Formula  Symmetry  Functional  V/N [A^3/atom]
ordered In0.5Ga0.5Sb  P3m1  PBE  33.3